Computed values

| Crystal | Symmetry | Case | Method | Lattice constant a [Å] | Lattice constant b [Å] | Lattice constant c [Å] | Density [g/cm³] | Mean distance to the nearest neighbour [Å] | Shortest distance from Au to its first shell of neighbours [Å] |
|---|---|---|---|---|---|---|---|---|---|
| AuAg₂CuIn₁₂ | Pmm2, orthorhombic | +0.8% biaxial strain in the (100) plane | r²SCAN | 4.646 | 6.021 | 14.11 | 7.798 | 2.789 | 2.792 |